DFT results

## Ti₃S₄Se₂ (space group P3m1, #156)
rVV10 results
N(E) within ~0.4 eV of E_F: 0.306 states/eV per atom

## Sc₃NiAu₂ (space group P4/mmm, #123), Cu atom occupying an Au lattice site, 1 out of 8
r²SCAN results
N(E) within ~0.4 eV of E_F: 0.687 states/eV per atom

## UCo₂Ge₂ (space group Cmmm, #65)
HSE06 results
N(E) within ~0.4 eV of E_F: 0.380 states/eV per atom
spin polarization around the Fermi energy: -14.89 %
max. atomic spin moment m_s: 2.310 μ_B

## LaNiAu₂ (001) surface (space group Cmcm, #63), slab thickness = 15.0 Å
PBEsol+DMFT results
theoretical band gap E_g: 0.00 eV

## Sr2CrNbO6 (space group C2/m), N substituting for O (5-fold site), 1 in 18
N12 results
remark: not the ground state
total spin magnetic moment of the cell: 7.999 μ_B
max. atomic spin moment m_s: 2.539 μ_B

## Mg2Pd8Zn (space group Cmmm), Li substituting for Mg, 1 in 6
PBEsol results
substitution energy E_sub: 0.98 eV

## Y₂Pt₈P (space group Cm, #8), neutral Y antisite on the Pt site (site 2 of 5), 33-atom host supercell, chemical potentials taken from the elemental phases
HSE06 results
remark: doubtful: it includes the strain energy of another functional's geometry
defect formation energy: 1.06 eV

## LaLuSc₂O₆ (space group Imm2, #44), Mg atom occupying a Sc lattice site, 1 out of 6
PBEsol results
remark: doubtful: the moment doesn't fit the electron count, so bands are partly filled on this k-mesh
total spin magnetic moment of the cell: 0.706 μ_B
max. atomic spin moment m_s: 0.138 μ_B